With PBE+D3, we obtain for AgCuHgI4 (P222, no. 16) a volume of 35.5 Å³ per atom.
Calculations on Co2NiAg (P3m1, no. 156) (uniaxial [0001] strain of -0.5%) with PET-OMat-S (machine-learned potential) yield a volume of 12.7 Å³ per atom.
With PBE, we obtain for ordered In0.4Al0.6As (C2, no. 5) a volume of 25.7 Å³ per atom.
With r2SCAN, we obtain for YInAl2As4 (P4/mmm) a volume of 21.5 Å³ per atom.